Calculated properties

## VNb$_2$TaO$_8$ in Cmm2, No. 35
PET-OMat-S (machine-learned potential) results
lowest zone-center optical phonon frequency (negative if imaginary): 88.03 1/cm

## GaAs, [110] axis strained by +4.5%, remaining dimensions unchanged
GGA-PBE results
lowest zone-center optical phonon frequency (negative if imaginary): 228.6 1/cm

## Si3Sn in P-4m2, +0.8% biaxial strain in the (001) plane
MACE-MPA-0 (machine-learned potential) results
lowest zone-center optical phonon frequency (negative if imaginary): 110.9 1/cm

## InGa5Al2As8 in Cm
PET-MAD-S 1.6 (machine-learned potential) results
lowest zone-center optical phonon frequency (negative if imaginary): 45.64 1/cm

## LaAgSeTe in P21/c
SevenNet-0+D3(BJ) (machine-learned potential) results
lowest zone-center optical phonon frequency (negative if imaginary): 40.97 1/cm

## CoBrCl, two-dimensional structure, in-plane strain: +0.5%, biaxial
GGA-PBEsol results
lowest zone-center optical phonon frequency (negative if imaginary): -57.85 1/cm

## ordered AgZn$_{0.5}$Hg$_{0.5}$AsS$_3$ in P1, No. 1
PET-OMat-S (machine-learned potential) results
lowest zone-center optical phonon frequency (negative if imaginary): 29.65 1/cm

## Sc$_5$AlN$_6$ in P2/m, No. 10
PET-MAD-S 1.6 (machine-learned potential) results
lowest zone-center optical phonon frequency (negative if imaginary): 174.1 1/cm